| compound | symmetry | functional | net magnetic moment [μB per atom] |
|---|---|---|---|
| rhombohedral VMoF6 | R-3, rhombohedral | r²SCAN+rVV10 | 0.62 |
| tetragonal CaFe2Se4 | I422, tetragonal | r2SCAN | 0.00 |
| rhombohedral V4RuC3 | R-3m, rhombohedral | r2SCAN | 0.00 |
| AgUF6 | P42/m | PBEsol | 0.00 |
| Eu3Pt7B2 | R-3m | PBE | 1.72 |
| tetragonal ThP2 | I4mm, tetragonal | r2SCAN | 0.00 |
| orthorhombic LaScSe3 | Cmcm, orthorhombic | r2SCAN | 0.00 |
| rhombohedral YIr3 | R-3m, rhombohedral | PBE | 0.00 |